- MoCl5 adsorbed on bare C54-TiSi2(001), coverage 0.64 per nm², intact: rev-vdW-DF2 (remark: not checked against measurements; the thin slab distorts; the surface is metastable, as it has a lower form; at best metastable, as a reacted form is lower in r2SCAN+rVV10) adsorption energy, defined as E(adsorbate/surface) − E(surface) − E(free adsorbate) -7.06 eV
- the reaction MoOCl4* + Zn* → MoOCl3* + ZnCl* on Mo(110): harmonic transition-state theory on RPBE//rev-vdW-DF2 (remark: only an estimate, as no saddle converged) log10 of the forward rate constant in s⁻¹ at 200 °C, per site at unit coverages 10.5, log10 of the forward rate constant in s⁻¹ at 300 °C, per site at unit coverages 10.8, log10 of the forward rate constant in s⁻¹ at 400 °C, per site at unit coverages 11.0, log10(k_rev/s⁻¹) at 300 °C, per site at unit coverages 7.4
- Si–Rh pair (neutral atoms, isolated), lowest electronic state found, head-on collision, by centre-of-mass energy: scalar-relativistic r²SCAN (remark: not checked against measurements) r_min at 1 eV 1.574 Å, r_min at 3 eV 1.520 Å, r_min at 10 eV 1.396 Å, r_min at 30 eV 1.221 Å, r_min at 100 eV 0.992 Å, r_min at 300 eV 0.764 Å
- wurtzite GaN containing 25 at.% antimony relative to total cations, stress-free, one quasi-random Ga36Sb12N48 cell, uniform polarization reversal through the layered hexagonal structure: HSE06 on r²SCAN+rVV10 geometries (remark: not checked against measurements; an electronic state is unsure) ΔE_sw (switching barrier) 424.2 meV per formula unit